We ran PBE+D4 on BaAl2Ga2 in I4/mmm (1 + 1 superlattice) and found that its near-Fermi-level density of states (DOS, window half-width ≈ 0.4 eV) is 0.295 states/eV per atom.